Simulation summary

| formula | case | method | remark | transition level above valence band of monolayer WSe2 (+1/0) [eV] | transition level below conduction band of monolayer WSe2 (+1/0) [eV] | transition level above valence band of amorphous Al2O3 (+1/0) [eV] | transition level below conduction band of amorphous Al2O3 (+1/0) [eV] |
|---|---|---|---|---|---|---|---|
| V_O near the a-Al$_{2}$O$_{3}$/1L-WSe$_{2}$ interface | distance to interface 1 = 4.8 Å, in a-Al$_{2}$O$_{3}$, Al coordination number 3 | HSE06+D3(BJ) | one site in one model; a metastable level; this method missed its lab check | 0.48 | 1.27 | 2.81 | 2.63 |